DFT results

Task: estimate the r²SCAN result for magnesioferrite (magnesium ferrite).
Answer: net spin moment 0.00 μ_B/atom
When MgFe2O4 (Fd-3m) is measured, the saturation moment per atom is 0.157 μB (spinel, extrapolated to 0 K).

Task: estimate the r²SCAN result for Tm₂Ni₂In (space group P4/mbm) (remark: 4f moments left out).
Answer: net spin moment 0.00 μ_B/atom

Q: What does r2SCAN+rVV10 give for Ba₄P₂O (space group Pbca)?
A: The net spin moment is 0.00 μ_B/atom.

Q: What does r2SCAN+rVV10 give for NaSiS₂ (space group P2/m)?
A: The net spin moment is 0.00 μ_B/atom.